Simulation summary

DFT-PBE gives a (001)-oriented surface of Ni3GeSi2 in Pmmn (4.8 Å thick) a mean distance to the nearest neighbour of 2.319 Å, a distance between the film's outermost nuclei of 3.006 Å and a shortest distance between two atoms of 2.287 Å. DFT-PBEsol gives a (010)-oriented surface of OsSbSe in P21/c (12.6 Å thick) a mean distance to the nearest neighbour of 2.477 Å, a distance between the film's outermost nuclei of 11.30 Å and a shortest distance between two atoms of 2.334 Å.